{"formula": "AlMe3 adsorbed on α-cristobalite SiO2(101) with 4.9 F per nm²", "case": "coverage 0.61 × 10¹⁴ cm⁻², molecular state", "xc": "RPBE-D3//r2SCAN+rVV10", "remark": "not checked against measurements; counts from the monomer, though the vapour can be largely dimers", "binding energy to the surface (negative if bound) [eV]": -0.38}